rSCAN predicts that sulvanite-type TaCu<sub>3</sub>S<sub>4</sub> (remark: doubtful: it includes the strain energy of another functional's geometry) has an enthalpy of formation of -0.74 eV atom⁻¹.
GGA-PBE gives Pb<sub>2</sub>K<sub>4</sub>P<sub>2</sub>BrCl (Immm, #71) an enthalpy of formation of -0.62 eV atom⁻¹.
r²SCAN predicts that CoFe<sub>3</sub>B<sub>2</sub> (Fmm2, #42) (remark: doubtful: it includes the strain energy of another functional's geometry) has an enthalpy of formation of -0.24 eV atom⁻¹.
GGA-PBEsol predicts that InSbSeTe<sub>2</sub> (Imm2, #44) has an enthalpy of formation of -0.15 eV atom⁻¹.
PET-MAD-S 1.6 (machine-learned potential) gives AlTiY<sub>2</sub>N<sub>4</sub> (P-42m, #111) an enthalpy of formation of -1.56 eV atom⁻¹.
PET-MAD-S 1.6 (machine-learned potential) predicts that PtPdGeSi (Pmn21) has an enthalpy of formation of -0.54 eV atom⁻¹.
r²SCAN predicts that Al<sub>3</sub>GaTi<sub>3</sub>Zr (Pm, #6) has an enthalpy of formation of -0.46 eV atom⁻¹.
AM05 predicts that ZnMgSe<sub>2</sub> (P3m1, #156) has an enthalpy of formation of -0.88 eV atom⁻¹.
LDA gives Ti<sub>2</sub>ZrC (P6<sub>3</sub>/mmc, #194) an enthalpy of formation of -0.51 eV atom⁻¹.
PET-OMat-S (machine-learned potential) predicts that Zr3Ti5N4 (Amm2) has an enthalpy of formation of -1.30 eV atom⁻¹.
GGA-PBEsol gives TiZr<sub>3</sub>O<sub>8</sub> (I-42m, #121) an enthalpy of formation of -3.44 eV atom⁻¹.
Experimentally, ZnSe (F-43m) has a formation enthalpy of -159.1 kJ/mol (298 K). PET-OMat-S+D3(BJ) (machine-learned potential) gives zinc-blende ZnSe (F-43m) an enthalpy of formation of -0.66 eV atom⁻¹.
r²SCAN predicts that Cs<sub>4</sub>Sb<sub>3</sub>As<sub>2</sub>P (Cm, #8) (remark: doubtful: it includes the strain energy of another functional's geometry) has an enthalpy of formation of -0.53 eV atom⁻¹.
MS2 predicts that CuPt-ordered AlGaAs<sub>2</sub> (remark: doubtful: it includes the strain energy of another functional's geometry) has an enthalpy of formation of -0.47 eV atom⁻¹.
rev-vdW-DF2 predicts that a 2D slab of hexagonal MoTe<sub>2</sub> (1-layer slab) has an enthalpy of formation of -0.17 eV atom⁻¹.
rev-vdW-DF2 predicts that Ta<sub>2</sub>Te (P4/nmm, #129) has an enthalpy of formation of -0.19 eV atom⁻¹.
WC predicts that Ti<sub>3</sub>CN<sub>2</sub> (Immm, #71) (remark: doubtful: it includes the strain energy of another functional's geometry) has an enthalpy of formation of -1.80 eV atom⁻¹.
LDA predicts that Ga<sub>3</sub>In<sub>3</sub>AsP<sub>4</sub>Sb (Pm, #6) (remark: doubtful: it includes the strain energy of another functional's geometry) has an enthalpy of formation of -0.20 eV atom⁻¹.
GGA-PBEsol gives VTiO<sub>4</sub> (Cmmm, #65) an enthalpy of formation of -2.76 eV atom⁻¹.
GGA-PBEsol gives TaNbAsP (Imm2) an enthalpy of formation of -0.87 eV atom⁻¹.
GGA-PBEsol gives GaIn<sub>4</sub>La<sub>3</sub> (I4/mcm, #140) an enthalpy of formation of -0.57 eV atom⁻¹.
PET-MAD-S 1.6 (machine-learned potential) gives ZrHf<sub>3</sub>Ca<sub>4</sub>Te<sub>12</sub> (P-1, #2) an enthalpy of formation of -1.28 eV atom⁻¹.
PBE+D3(BJ) gives MoW<sub>3</sub>Te<sub>8</sub> (Pm, #6) an enthalpy of formation of -0.12 eV atom⁻¹.
PET-OMat-S+D3(BJ) (machine-learned potential) predicts that Zn<sub>3</sub>Mg<sub>3</sub>Te<sub>2</sub>Se<sub>4</sub> (Cm, #8) has an enthalpy of formation of -0.80 eV atom⁻¹.
LDA gives Ge2SSe (P21/m) an enthalpy of formation of -0.29 eV atom⁻¹.
PW91 gives ZrHfSi<sub>2</sub>S<sub>2</sub> (Imma, #74) (remark: doubtful: it includes the strain energy of another functional's geometry) an enthalpy of formation of -1.17 eV atom⁻¹.
MACE-MPA-0 (machine-learned potential) gives In<sub>2</sub>Ga<sub>2</sub>P<sub>3</sub>Bi (Cm, #8) an enthalpy of formation of -0.17 eV atom⁻¹.
GGA-PBEsol gives ZnMgO<sub>2</sub> (R-3m, #166) an enthalpy of formation of -2.07 eV atom⁻¹.
GGA-PBEsol predicts that MgZn2CdO4 (Pm) has an enthalpy of formation of -1.64 eV atom⁻¹.
MS2 predicts that Ge4O2SeTe (Pm) (remark: doubtful: it includes the strain energy of another functional's geometry) has an enthalpy of formation of -0.53 eV atom⁻¹.
TPSS gives AlGa<sub>3</sub>Mg<sub>2</sub>O<sub>8</sub> (Cm, #8) (remark: doubtful: it includes the strain energy of another functional's geometry) an enthalpy of formation of -2.42 eV atom⁻¹.
PET-OMAD-S+D3(BJ) (machine-learned potential) predicts that PdRbCsBr<sub>6</sub> (F-43m, #216) has an enthalpy of formation of -1.28 eV atom⁻¹.